Computed values

Compound & Space group & Case & Method & Remark & ΔE relative to the R3 ordered structure (100% unlike pairs) [meV per atom] \\
\hline
rhombohedral Al₂PbZrO₆ & R3 & ordered R3 structure with 54% unlike-atom pairs & SevenNet-l3i5 (machine-learned potential) & - & 8.853 \\
NaBi2TaO6 & R3 & R3 order with 50% unlike pairs & DFT-LDA & doubtful: it includes the strain energy of another functional's geometry & 21.14 \\
ZnAl2SnO6 & R3 & R3 order with 23% unlike pairs & r²SCAN & - & 37.10 \\